Relaxed structures from a DFT study of S on C's site at the C core of the Lomer edge dislocation in SiC (F-43m)

They can include metastable forms and reference structures, such as a clean host or a free molecule. Learned potentials proposed many of the starting structures, and made any amorphous part.

The defect in the dipole's cell (C279SSi280, charge +1, net moment 1 μB), relaxed in r2SCAN:
560
Lattice="15.3561 -15.482 -1.5404 15.3562 15.482 1.5401 0 0 12.3218" pbc="T T T"
Si 15.311 -13.821 0.001
C 13.915 -12.652 0
C 16.964 -12.729 0
Si 18.816 -9.457 0
Si 15.742 -9.4 0
Si 12.736 -9.317 0
Si 9.729 -9.202 0
C 20.423 -8.368 0
C 14.275 -8.264 0
C 17.309 -8.309 0
C 8.187 -8.192 0
C 11.27 -8.205 0
Si 6.65 -5.16 0.001
Si 9.725 -5.159 0
Si 12.731 -5.071 0
Si 21.717 -5.07 0
Si 25.37 -5.071 0
Si 15.719 -4.991 0
Si 18.775 -4.962 0
C 8.188 -4.175 0.001
C 5.179 -4.057 0.001
C 11.196 -4.057 0
C 14.161 -3.905 0
C 17.202 -3.859 0
C 20.307 -3.8 0
C 26.78 -3.8 0
S 23.544 -3.668 0.001
Si 7.038 -1.039 0
Si 9.338 -1.039 0.001
Si 4.176 -0.679 0
Si 12.2 -0.678 0
Si 1.124 -0.584 0
Si 15.252 -0.584 0
Si 18.357 -0.514 0
Si 28.731 -0.514 0
Si 21.541 -0.338 0
Si 25.544 -0.337 0
C 15.065 -14.907 1.541
Si 14.072 -11.563 1.541
Si 17.118 -11.637 1.541
C 18.754 -10.568 1.542
C 15.662 -10.491 1.541
C 12.677 -10.372 1.541
Si 8.187 -7.18 1.541
Si 11.271 -7.184 1.541
Si 14.283 -7.196 1.541
Si 17.312 -7.2 1.543
C 6.641 -6.174 1.541
C 9.734 -6.174 1.541
C 12.777 -6.116 1.541
C 15.784 -6.083 1.541
C 18.857 -6.082 1.543
Si 8.188 -3.173 1.541
Si 5.251 -3.016 1.541
Si 11.124 -3.015 1.541
Si 14.04 -2.821 1.541
Si 17.092 -2.757 1.544
C 6.771 -2.047 1.541
C 9.604 -2.047 1.541
C 3.928 -1.758 1.541
C 12.447 -1.758 1.541
C 15.467 -1.671 1.541
C 18.565 -1.613 1.541
C 28.523 -1.612 1.541
Si 6.232 1.431 1.541
Si 10.145 1.431 1.541
Si 3.044 1.594 1.541
Si 13.331 1.594 1.541
Si 16.42 1.661 1.541
Si 19.436 1.766 1.542
Si 27.65 1.766 1.542
Si 22.254 2.097 1.543
Si 24.832 2.097 1.543
C 8.187 2.406 1.541
C 4.776 2.652 1.541
C 11.599 2.652 1.541
C 14.767 2.753 1.541
C 17.816 2.83 1.541
C 20.701 3.052 1.541
C 26.387 3.053 1.541
C 23.544 3.33 1.541
Si 6.616 5.928 1.541
Si 9.759 5.928 1.541
Si 12.915 6.025 1.541
Si 15.989 6.081 1.541
Si 18.995 6.164 1.541
Si 22.002 6.279 1.541
C 8.188 7.099 1.541
C 11.308 7.114 1.541
C 14.422 7.173 1.541
C 17.456 7.218 1.541
C 20.46 7.277 1.54
Si 19 10.411 1.541
Si 12.956 10.519 1.541
Si 16.012 10.491 1.541
C 14.529 11.623 1.541
C 17.57 11.577 1.541
Si 20.402 -7.24 1.554
C 21.968 -6.067 1.558
Si 20.245 -2.663 1.552
Si 26.841 -2.664 1.552
C 21.763 -1.45 1.558
C 25.324 -1.449 1.558
Si 23.542 -2.304 1.792
Si 15.313 -13.82 3.082
C 13.917 -12.65 3.082
C 16.966 -12.728 3.081
Si 18.818 -9.455 3.085
Si 15.743 -9.399 3.082
Si 12.736 -9.317 3.081
Si 9.729 -9.201 3.081
C 20.424 -8.368 3.089
C 14.276 -8.264 3.081
C 17.31 -8.309 3.082
C 8.187 -8.192 3.081
C 11.271 -8.204 3.081
Si 6.649 -5.16 3.081
Si 9.726 -5.159 3.081
Si 12.734 -5.07 3.081
Si 15.729 -4.989 3.081
Si 18.813 -4.952 3.084
Si 21.955 -4.879 3.092
Si 25.132 -4.879 3.092
C 8.188 -4.175 3.081
C 5.178 -4.057 3.081
C 11.197 -4.057 3.081
C 14.165 -3.906 3.081
C 17.215 -3.861 3.081
C 20.338 -3.791 3.082
C 26.749 -3.791 3.082
C 23.544 -3.686 3.1
Si 7.038 -1.039 3.081
Si 9.338 -1.039 3.081
Si 4.176 -0.679 3.081
Si 12.199 -0.678 3.081
Si 1.125 -0.583 3.082
Si 15.251 -0.583 3.082
Si 18.351 -0.513 3.084
Si 28.736 -0.513 3.084
Si 21.526 -0.331 3.105
Si 25.561 -0.331 3.105
C 5.895 0.376 3.081
C 10.48 0.376 3.081
C 2.796 0.513 3.081
C 13.579 0.513 3.081
C 16.667 0.575 3.081
C 19.755 0.681 3.085
C 27.332 0.681 3.085
C 22.724 1.078 3.084
C 24.363 1.079 3.084
Si 8.188 3.569 3.082
Si 4.902 3.754 3.082
Si 11.473 3.754 3.081
Si 14.614 3.845 3.082
Si 17.659 3.919 3.081
Si 20.609 4.106 3.082
Si 26.478 4.106 3.082
Si 23.543 4.296 3.082
C 6.594 4.777 3.082
C 9.78 4.777 3.082
C 12.977 4.914 3.082
C 16.069 4.991 3.081
C 19.054 5.11 3.081
C 22.012 5.274 3.081
C 25.074 5.274 3.081
Si 8.188 8.247 3.081
Si 11.329 8.242 3.094
Si 14.419 8.281 3.083
Si 17.448 8.285 3.081
Si 20.46 8.298 3.081
C 9.763 9.415 3.099
C 12.874 9.4 3.083
C 15.947 9.399 3.081
C 18.954 9.365 3.081
Si 14.639 12.724 3.084
Si 17.692 12.661 3.081
C 16.265 13.812 3.081
C 15.066 -14.907 4.621
Si 14.074 -11.561 4.621
Si 17.119 -11.636 4.622
C 18.756 -10.567 4.623
C 15.663 -10.49 4.622
C 12.678 -10.371 4.621
Si 8.187 -7.179 4.621
Si 11.272 -7.183 4.621
Si 14.286 -7.195 4.621
Si 17.321 -7.195 4.622
Si 20.429 -7.208 4.624
Si 23.544 -7.209 4.621
C 6.64 -6.174 4.621
C 9.735 -6.174 4.621
C 12.778 -6.116 4.621
C 15.788 -6.082 4.621
C 18.866 -6.077 4.621
C 21.988 -6.036 4.62
Si 8.188 -3.173 4.621
Si 5.251 -3.016 4.621
Si 11.125 -3.016 4.621
Si 14.041 -2.821 4.621
Si 17.094 -2.757 4.622
Si 20.249 -2.66 4.627
Si 26.837 -2.661 4.627
Si 23.543 -2.515 4.646
C 6.771 -2.048 4.621
C 9.604 -2.048 4.621
C 3.929 -1.759 4.621
C 12.447 -1.759 4.621
C 15.466 -1.671 4.621
C 18.56 -1.611 4.621
C 28.528 -1.611 4.621
C 21.765 -1.471 4.626
C 25.323 -1.471 4.626
Si 6.232 1.432 4.622
Si 10.144 1.431 4.622
Si 3.045 1.595 4.622
Si 13.33 1.595 4.622
Si 16.418 1.662 4.622
Si 19.433 1.768 4.625
Si 27.653 1.768 4.625
Si 22.255 2.098 4.625
Si 24.832 2.098 4.625
C 8.187 2.406 4.622
C 4.777 2.652 4.622
C 11.598 2.652 4.622
C 14.766 2.754 4.622
C 17.814 2.832 4.622
C 20.7 3.053 4.622
C 26.388 3.054 4.622
C 23.544 3.332 4.623
Si 6.619 5.933 4.623
Si 9.756 5.932 4.623
Si 12.913 6.027 4.625
Si 15.988 6.082 4.622
Si 18.994 6.165 4.621
Si 22.002 6.28 4.621
C 8.188 7.105 4.622
C 11.307 7.114 4.629
C 14.421 7.173 4.623
C 17.455 7.218 4.621
C 20.46 7.278 4.621
Si 18.997 10.411 4.621
Si 12.919 10.529 4.625
Si 16.002 10.492 4.622
C 14.516 11.621 4.621
C 17.566 11.576 4.621
Si 15.313 -13.82 6.161
C 13.917 -12.65 6.161
C 16.965 -12.729 6.161
Si 15.745 -9.398 6.161
Si 18.824 -9.448 6.161
Si 12.737 -9.316 6.161
Si 9.729 -9.201 6.162
C 20.431 -8.357 6.161
C 14.277 -8.263 6.161
C 17.313 -8.306 6.161
C 8.187 -8.191 6.162
C 11.271 -8.204 6.162
Si 6.649 -5.16 6.161
Si 9.726 -5.16 6.161
Si 12.735 -5.07 6.161
Si 15.73 -4.989 6.161
Si 18.818 -4.95 6.161
Si 21.961 -4.881 6.161
Si 25.126 -4.881 6.161
C 8.188 -4.175 6.161
C 5.178 -4.058 6.161
C 11.197 -4.057 6.161
C 14.165 -3.906 6.161
C 17.216 -3.86 6.161
C 20.339 -3.792 6.161
C 26.749 -3.792 6.161
C 23.544 -3.692 6.161
Si 7.038 -1.04 6.161
Si 9.338 -1.04 6.161
Si 4.177 -0.679 6.162
Si 12.199 -0.678 6.161
Si 1.125 -0.583 6.162
Si 15.25 -0.583 6.161
Si 18.353 -0.512 6.161
Si 28.735 -0.512 6.161
Si 21.54 -0.352 6.161
Si 25.547 -0.351 6.161
C 5.895 0.375 6.161
C 10.48 0.375 6.162
C 2.797 0.513 6.162
C 13.579 0.513 6.161
C 16.666 0.575 6.161
C 19.758 0.679 6.161
C 27.33 0.679 6.161
C 22.724 1.074 6.161
C 24.363 1.074 6.161
Si 8.188 3.571 6.162
Si 4.904 3.756 6.162
Si 11.471 3.756 6.162
Si 14.612 3.846 6.162
Si 17.657 3.92 6.162
Si 20.608 4.107 6.161
Si 26.479 4.107 6.161
Si 23.543 4.299 6.161
C 6.596 4.779 6.163
C 9.779 4.778 6.163
C 12.975 4.915 6.164
C 16.067 4.992 6.162
C 19.052 5.111 6.162
C 22.012 5.275 6.161
C 25.075 5.276 6.161
Si 11.302 8.274 6.165
Si 14.41 8.286 6.162
Si 17.445 8.286 6.162
Si 20.458 8.298 6.161
C 9.743 9.445 6.161
C 12.865 9.405 6.162
C 15.943 9.4 6.161
C 18.952 9.365 6.161
Si 14.637 12.724 6.162
Si 17.691 12.66 6.162
C 16.266 13.811 6.162
C 15.064 -14.908 7.702
Si 14.073 -11.562 7.701
Si 17.119 -11.636 7.701
C 18.755 -10.567 7.699
C 15.663 -10.491 7.701
C 12.678 -10.372 7.701
Si 8.187 -7.179 7.702
Si 11.272 -7.183 7.702
Si 14.286 -7.195 7.701
Si 17.321 -7.195 7.701
Si 20.429 -7.208 7.698
Si 23.544 -7.209 7.701
C 6.64 -6.174 7.702
C 9.735 -6.174 7.702
C 12.778 -6.116 7.702
C 15.788 -6.082 7.702
C 18.866 -6.077 7.701
C 21.988 -6.036 7.702
Si 8.188 -3.173 7.701
Si 5.251 -3.016 7.702
Si 11.125 -3.016 7.702
Si 14.041 -2.821 7.701
Si 17.094 -2.757 7.701
Si 20.249 -2.66 7.695
Si 26.837 -2.661 7.695
Si 23.543 -2.516 7.675
C 6.771 -2.048 7.702
C 9.604 -2.048 7.702
C 3.929 -1.759 7.702
C 12.447 -1.759 7.702
C 15.466 -1.671 7.701
C 18.56 -1.611 7.701
C 28.528 -1.611 7.701
C 21.765 -1.471 7.696
C 25.323 -1.471 7.697
Si 6.233 1.432 7.702
Si 10.143 1.431 7.702
Si 3.046 1.594 7.702
Si 13.33 1.595 7.701
Si 16.418 1.662 7.701
Si 19.433 1.768 7.698
Si 27.653 1.768 7.698
Si 22.255 2.098 7.697
Si 24.832 2.098 7.697
C 8.187 2.405 7.702
C 4.777 2.652 7.702
C 11.598 2.652 7.702
C 14.766 2.753 7.702
C 17.814 2.832 7.701
C 20.7 3.053 7.701
C 26.388 3.054 7.701
C 23.544 3.332 7.7
Si 6.621 5.94 7.702
Si 9.754 5.94 7.702
Si 12.907 6.034 7.702
Si 15.985 6.084 7.702
Si 18.993 6.165 7.702
Si 22.001 6.281 7.702
C 8.188 7.11 7.702
C 11.3 7.125 7.702
C 14.418 7.176 7.702
C 17.454 7.219 7.702
C 20.459 7.278 7.702
Si 18.997 10.411 7.702
Si 12.913 10.531 7.702
Si 16.001 10.493 7.702
C 14.515 11.622 7.702
C 17.566 11.576 7.702
Si 15.311 -13.821 9.241
C 13.915 -12.652 9.241
C 16.964 -12.729 9.241
Si 18.817 -9.455 9.238
Si 15.743 -9.4 9.241
Si 12.736 -9.317 9.242
Si 9.729 -9.202 9.242
C 20.424 -8.368 9.233
C 14.276 -8.264 9.242
C 17.31 -8.309 9.24
C 8.187 -8.192 9.242
C 11.271 -8.205 9.242
Si 6.649 -5.159 9.242
Si 9.726 -5.159 9.242
Si 12.734 -5.07 9.242
Si 15.729 -4.989 9.241
Si 18.812 -4.952 9.238
Si 21.954 -4.879 9.231
Si 25.132 -4.879 9.231
C 8.188 -4.175 9.242
C 5.178 -4.057 9.242
C 11.197 -4.057 9.242
C 14.165 -3.906 9.242
C 17.215 -3.861 9.242
C 20.338 -3.791 9.24
C 26.749 -3.791 9.24
C 23.544 -3.685 9.223
Si 7.038 -1.039 9.242
Si 9.338 -1.039 9.242
Si 4.176 -0.679 9.242
Si 12.199 -0.678 9.241
Si 1.125 -0.583 9.241
Si 15.251 -0.583 9.241
Si 18.351 -0.513 9.238
Si 28.736 -0.513 9.238
Si 21.526 -0.331 9.218
Si 25.561 -0.331 9.218
C 5.895 0.375 9.242
C 10.48 0.375 9.242
C 2.796 0.513 9.242
C 13.579 0.513 9.241
C 16.667 0.575 9.242
C 19.756 0.68 9.237
C 27.332 0.68 9.237
C 22.724 1.078 9.239
C 24.363 1.079 9.239
Si 8.188 3.57 9.241
Si 4.904 3.756 9.241
Si 11.472 3.756 9.241
Si 14.613 3.845 9.241
Si 17.658 3.919 9.241
Si 20.608 4.106 9.241
Si 26.478 4.106 9.241
Si 23.543 4.296 9.241
C 6.595 4.778 9.241
C 9.779 4.778 9.24
C 12.975 4.915 9.239
C 16.068 4.991 9.241
C 19.053 5.11 9.242
C 22.012 5.274 9.242
C 25.075 5.274 9.242
Si 11.302 8.274 9.239
Si 14.41 8.286 9.241
Si 17.445 8.286 9.242
Si 20.459 8.298 9.242
C 9.743 9.446 9.242
C 12.865 9.405 9.242
C 15.943 9.4 9.242
C 18.953 9.366 9.242
Si 14.637 12.724 9.241
Si 17.691 12.66 9.241
C 16.266 13.811 9.242
Si 23.542 -2.306 10.534
C 15.062 -14.909 10.782
Si 14.071 -11.563 10.782
Si 17.117 -11.637 10.781
C 18.754 -10.568 10.78
C 15.661 -10.492 10.782
C 12.677 -10.373 10.782
Si 8.187 -7.18 10.782
Si 11.271 -7.184 10.782
Si 14.282 -7.196 10.782
Si 17.312 -7.2 10.78
Si 20.402 -7.24 10.768
C 6.641 -6.174 10.782
C 9.734 -6.174 10.782
C 12.777 -6.117 10.782
C 15.784 -6.083 10.782
C 18.857 -6.082 10.779
C 21.968 -6.067 10.764
Si 8.188 -3.173 10.782
Si 5.251 -3.016 10.782
Si 11.124 -3.015 10.782
Si 14.04 -2.821 10.782
Si 17.092 -2.757 10.779
Si 20.245 -2.663 10.771
Si 26.841 -2.664 10.77
C 6.771 -2.047 10.782
C 9.604 -2.047 10.782
C 3.928 -1.758 10.782
C 12.447 -1.758 10.782
C 15.467 -1.671 10.782
C 18.565 -1.613 10.781
C 28.523 -1.612 10.781
C 21.764 -1.45 10.765
C 25.323 -1.45 10.764
Si 6.232 1.431 10.782
Si 10.144 1.431 10.782
Si 3.044 1.594 10.782
Si 13.331 1.594 10.782
Si 16.419 1.661 10.782
Si 19.436 1.766 10.781
Si 27.65 1.766 10.781
Si 22.254 2.097 10.78
Si 24.832 2.097 10.779
C 8.187 2.406 10.781
C 4.776 2.652 10.781
C 11.599 2.652 10.781
C 14.767 2.753 10.781
C 17.816 2.83 10.782
C 20.701 3.052 10.781
C 26.387 3.053 10.781
C 23.544 3.33 10.781
Si 6.619 5.933 10.78
Si 9.756 5.932 10.78
Si 12.914 6.027 10.778
Si 15.988 6.082 10.781
Si 18.995 6.165 10.782
Si 22.002 6.28 10.782
C 8.188 7.105 10.781
C 11.307 7.114 10.774
C 14.421 7.173 10.781
C 17.455 7.218 10.782
C 20.46 7.277 10.782
Si 18.997 10.411 10.782
Si 12.919 10.529 10.779
Si 16.002 10.492 10.781
C 14.516 11.621 10.782
C 17.566 11.576 10.782
C 5.894 0.376 12.322
C 10.481 0.376 12.322
C 2.795 0.513 12.322
C 13.58 0.513 12.322
C 16.67 0.573 12.322
C 19.763 0.676 12.322
C 27.324 0.676 12.322
C 22.726 1.078 12.322
C 24.36 1.079 12.322
Si 8.188 3.569 12.322
Si 4.902 3.754 12.322
Si 11.473 3.754 12.322
Si 14.614 3.845 12.321
Si 17.659 3.918 12.322
Si 20.609 4.105 12.322
Si 26.478 4.106 12.322
Si 23.543 4.296 12.322
C 6.594 4.777 12.321
C 9.781 4.776 12.321
C 12.977 4.914 12.321
C 16.07 4.99 12.322
C 19.054 5.109 12.322
C 22.013 5.274 12.322
C 25.074 5.274 12.322
Si 8.188 8.247 12.322
Si 11.329 8.242 12.309
Si 14.419 8.281 12.32
Si 17.449 8.285 12.322
Si 20.46 8.298 12.322
C 9.763 9.415 12.304
C 12.874 9.4 12.32
C 15.947 9.399 12.322
C 18.954 9.365 12.322
Si 14.639 12.724 12.319
Si 17.691 12.661 12.322
C 16.264 13.811 12.322
